Mo4W2C5Si [P3m1] by optB88-vdW => density of states within about 0.4 eV of the Fermi level 0.350 states/eV per atom